Task: estimate the r²SCAN result for an O atom (bonded to 2 In and 1 Zn; 3.33 Å from the defect) at interstitial H (charge -1; as H on metal; nearest metals In at 1.7 Å, Ga at 2.4 Å, In at 2.6 Å, In at 3.1 Å and In at 3.2 Å) in InGaZnO4 with an amorphous structure (remark: such values missed their lab check; a learned potential made the glass; usually not the lowest form at this charge).
Answer: nuclear quadrupole coupling constant C_Q of ¹⁷O 4.98 MHz and electric field gradient asymmetry parameter 0.40